Calculated properties

Formula; Method; Bulk modulus B [GPa]
β-hafnium molybdate; DFT (r2SCAN); 107